Computed values

Formula; Symmetry; System; Functional; Average volume per atom [Å3/atom]
ZrMoPt4Si6 (zirconium molybdenum platinum silicide); #6; +1.5% uniaxial strain along [001]; PBEsol; 15.3
In3PAs2; #156; +3% biaxial strain in the (0001) plane; PBE; 29.6
HfTiO4 (hafnium titanium oxide); #123; -; r2SCAN; 10.0
γ-TiAl; P4/mmm; at 3 GPa; PET-OMAD-S (machine-learned potential); 15.4